Calculated properties

| formula | symmetry | system | functional | remark | result |
|---|---|---|---|---|---|
| Al2BAs3 | P3m1 | -1% uniaxial strain along [0001] | PET-OMAD-S (machine-learned potential) | - | mean lattice thermal conductivity at 300 K 26.83 W/(m K); lattice thermal conductivity across the c axis at 300 K 29.22 W/(m K); lattice thermal conductivity along the c axis at 300 K 22.04 W/(m K); mean lattice thermal conductivity at 300 K with a single isotope of each element 26.98 W/(m K) |
| Ba2LuWO6 | C2/m | - | r²SCAN | - | mean distance from the Ba site to its 5 nearest neighbours 2.945 Å |
| ScAlB2N4 | Pm | - | r2SCAN+rVV10 | - | calculated band gap 2.58 eV |
| 9R-zinc sulphide | - | - | r²SCAN | - | highest zone-centre vibration of the computed cell 339.3 cm⁻¹ |
| copper(I) tetracyanoborate | P4̄3m | -3% [001] uniaxial strain | MACE-MPA-0 (machine-learned potential) | without LO-TO splitting | top optical phonon 2290 cm⁻¹ |
| Al₂NiPt₃Y₂ | P3m1 | - | r²SCAN | - | density of states within about 0.2 eV of the Fermi level 0.542 states/eV per atom |
| TaBa₂RbO₅ | Immm | ε_biax = +1.6% in the (010) plane, all other strains zero | HSE06 | - | calculated smallest direct gap 4.674 eV |
| GaAl₃PNAs₂ | Amm2 | - | r²SCAN | - | volume 18.9 Å³ per atom |